Simulation summary

At the r2SCAN meta-GGA level, VRhZn intermetallic (space group P4/nmm) (under biaxial strain of -3% in the (001) plane) (remark: without LO-TO splitting) shows a highest optical phonon frequency at Γ of 354 cm^-1.